First-principles data

WSSe (space group R3m), free-standing 2D crystal, 3 layers / DFT-HSE06 (remark: doubtful) / ionization energy 3.98 eV
cooperite (platinous sulfide), (101)-oriented surface, 18.3 Å film / DFT-PBEsol / ionization energy 5.46 eV
Janus PtSSe (space group P3m1), free-standing 2D crystal, 2 layers / DFT (LDA) (remark: doubtful) / ionization energy 4.87 eV
Rb2SiF6 (space group Fm-3m), (110) surface, 9.1 Å film / DFT-r2SCAN / ionization energy 8.52 eV
GeSiO4 (space group P-421m), (100)-oriented surface, 4.3 Å film / HSE06@PBE / ionization energy 10.02 eV
Ga3P2As (space group P3m1), (11-20)-oriented surface, 7.7 Å film / DFT-PBE / ionization energy 5.21 eV
antifluorite disodium telluride, (111)-oriented surface, 8.2 Å film / PBE0@PBE / ionization energy 5.07 eV
In2S3 (space group R-3c), (0001) surface, 11.9 Å film / DFT-HSE06 / ionization energy 7.40 eV
KO3Cl, (010) film, about 8 Å thick / DFT (LDA) / ionization energy 6.91 eV
HgSO4 (space group Pmn21), sheet, 1 layer / HSE06@PBE / ionization energy 8.68 eV
SrCuSb (space group P63/mmc), (11-20) surface, 8.9 Å film / DFT-PBE / ionization energy 3.64 eV
yttrium tribromide (YBr3) (space group C2/m), free-standing 2D crystal, 3 layers / DFT (LDA) / ionization energy 7.44 eV
CdCl2-type anhydrous magnesium chloride, free-standing 2D crystal, 1 layer / DFT-r2SCAN / ionization energy 8.63 eV
BaAg2SnSe4 (space group I222), (010) surface, 3.9 Å film / HSE06@PBE / ionization energy 6.35 eV
Cd2SSe (space group R-3m), (11-20) surface, 7.9 Å film / DFT-PBE / ionization energy 5.19 eV
zinc silicon nitride (ZnSiN2) (space group P3m1), (11-20)-oriented surface, 6.2 Å film / DFT (LDA) / ionization energy 5.74 eV
AlGa2Sb3 (space group Imm2), (100)-oriented surface, 8.7 Å film / DFT-r2SCAN / ionization energy 4.86 eV
SnSiGe2 (space group R3m), (11-20) surface, 8.2 Å film, hydrogen-capped / WC / ionization energy 4.49 eV
CuGaSeTe (space group Cc), (010) surface, 8.3 Å film / DFT-PBE / ionization energy 5.00 eV
SnGeS2 (space group Cm), (010)-oriented surface, 5.9 Å film / DFT-PBEsol / ionization energy 4.38 eV
BiTlCl4 (space group Cmmm), (010)-oriented surface, 10.1 Å film / DFT (LDA) / ionization energy 6.67 eV
GaAl2As3 (space group I-4m2), (100)-oriented surface, 10.0 Å film / TPSS / ionization energy 5.24 eV
HfSSe, sheet / PW91 / ionization energy 5.74 eV
In2AlAs2Sb (space group Imm2), (010) surface, 4.3 Å film / DFT-HSE06 / ionization energy 5.13 eV